First-principles data

Within DSH, ScBi2InO6 [R3, #146] is found to have a calculated widest gap near the Fermi level of 4.782 eV and a calculated gap between filled and empty levels of 4.782 eV.

Within r2SCAN meta-GGA, a neutral missing Pt atom (VPt) (5-fold site) in Sr2Pt3AuGe4 [P-4m2, #115] (30-atom simulation cell, with respect to the elemental phases) is found to have a formation energy of 2.39 eV.

The (100) surface of In5P3Sb2 [C2] (4.8 Å film) was studied in r2SCAN+D3(BJ), where its work function equals 4.17 eV.

Cr3Fe [R-3m] was studied in PBEsol+DMFT, where its largest lasting moment of a d shell in the paramagnet equals 1.041 μB, its largest instantaneous moment of a d shell equals 2.012 μB and its mass enhancement of the quasiparticles equals 1.878.

Ge on the Ni site (GeNi) in δ-Al3Ni2 (site fraction 1/12) was studied in DFT (PBEsol), where its substitution energy equals 1.88 eV.

Within PBEsol+SOC, the (100) surface plane of LaRuFeP2 [I-4m2, #119] (3.9 Å thick film) is found to have a largest spin moment on one atom of 1.707 μB and a largest orbital moment on one atom, in size of 0.035 μB.

The (101) surface plane of Ti2TaNi2Al5 [P4/mbm, #127] (3.6 Å thick film) was studied in PET-OMat-S (machine-learned potential), where its surface energy equals 1.75 J/m².

Within HSE06 hybrid DFT, a neutral missing Rh atom (VRh) in Nb6MnRh [Pm-3, #200] (32-atom simulation cell, with respect to the elemental phases) (remark: doubtful: it includes the strain energy of another functional's geometry) is found to have a formation energy of 5.40 eV.